First-principles data

With RPBE on r²SCAN+rVV10 geometries, we obtain for a zero-bias MIM junction of FE Hf<sub>0.5</sub>Zr<sub>0.5</sub>O<sub>2</sub>(001) (Pca2_1) with Ru(0001) on both sides (8 cation planes thick, ordered alloy, hcp Ru strained to fit the film, abrupt single-domain model, polarization counted from cubic fluorite) (remark: not checked against measurements; the electrode is strained by up to 5.9%) an out-of-plane electric field in the film (negative if it opposes the polarization) of 1.1 MV/cm.

With transition-state theory on optB88-vdW//r²SCAN+rVV10, we obtain for tricarbonyl(cycloheptatriene)molybdenum adsorbed on a full inhibitor layer of pyridine (bound by pyridine → C5H4N* + ½ H2; 4.6 per nm²), less one molecule per cell, on clean Mo(110) (1.54 nm² cell) (remark: not checked against measurements; with estimated vibrations) a Arrhenius activation energy of molecular desorption (250 °C) of 0.80 eV, a log10 of the rate constant of molecular desorption in s⁻¹ (150 °C) of 8.4, a log10 of the rate constant of molecular desorption in s⁻¹ (250 °C) of 10.2 and a log10 of the rate constant of molecular desorption in s⁻¹ (350 °C) of 11.4.